Simulation summary

Crystal, Space group, System, Method, Remark, Result, measured
ScAuZnAl(110) slab, "F-43m, No. 216", 9.1 Å thin film, r2SCAN+D3(BJ)-ATM+SOC, -, E_surf 1.31 J m⁻², -
Ta5NbN3, "R3, No. 146", "neutral niobium vacancy, calculated in a cell of 36 atoms", r2SCAN+SOC, -, density of states within about 0.4 eV of the Fermi energy 0.390 states/eV per atom, -
ZrBrCl, -, sheet, DFT (LDA), doubtful, conduction band minimum below the vacuum level 3.24 eV, -
Pt3Se4Te2, -, "neutral Se vacancy (site 1 of 4) in a sheet, 27-atom cell", DFT (LDA), -, calculated HOMO-LUMO gap 0.088 eV, -
YAgSe2, "P2/m, No. 10", -, hybrid DFT (HSE06), -, calculated VBM–CBM gap 2.45 eV, -
TaW3Se6Te2, P-6m2, "neutral Te vacancy, 36-atom cell", r2SCAN+SOC, -, density of states within about 0.4 eV of the Fermi energy 0.213 states/eV per atom, -
ZnSn2Bi(11-20) slab, "R3m, No. 160", 4.4 Å thin film, DFT (PBEsol), doubtful, work function Φ 4.24 eV, -
2H-SiC, -, "gold substituting for silicon, on 1 of 36 sublattice sites", hybrid DFT (HSE06), "doubtful: the moment doesn't fit the electron count, so bands are partly filled on this k-mesh", calculated widest DOS gap near the Fermi level EF 1.637 eV; calculated HOMO-LUMO gap 0.000 eV; net spin magnetisation per cell 1.5 μ_B; maximum local spin moment 0.314 μ_B, "undoped SiC (2H, P63mc): band gap = 3.2 eV"